DFT results

r2SCAN+D3(BJ) run on BSbO4 [I41/amd, No. 141] finished: calculated energy gap = 2.51 eV
DFT-LDA run on ordered Zr0.5Ti0.5PdSi2 [Pm, No. 6], +2% biaxial strain in the (100) plane, other dimensions held finished: calculated energy gap = 0.00 eV
PBEsol+U run on ordered Ta0.5Nb0.5SbO5 [Pm, No. 6] finished: calculated energy gap = 1.05 eV
MS2 run on ordered YBiSe1.5Te1.5 [Cm, No. 8] finished: calculated energy gap = 1.11 eV
HSE06@PBE run on ordered Li3OCl0.5Br0.5 [P4/mmm, No. 123], +2% biaxial strain in the (001) plane finished: calculated energy gap = 6.09 eV
PBE0@PBE run on ordered In0.75Ga0.25Te0.25Se0.75 [Pm, No. 6], -2.25% biaxial strain in the (001) plane, other dimensions held finished: calculated energy gap = 1.91 eV
HSEsol run on Al2Ge2O5 [P-3m1, No. 164] finished: calculated energy gap = 0.53 eV
PBE+D3(BJ) run on ordered In0.25Ga0.75Se0.25S0.75 [P3m1, No. 156], -3% uniaxial strain along [0001], other dimensions held finished: calculated energy gap = 0.93 eV